According to PBEsol, PbBrI in P3m1 (+1.6% biaxial strain in the (0001) plane, other dimensions held) has a calculated smallest direct gap of 2.317 eV.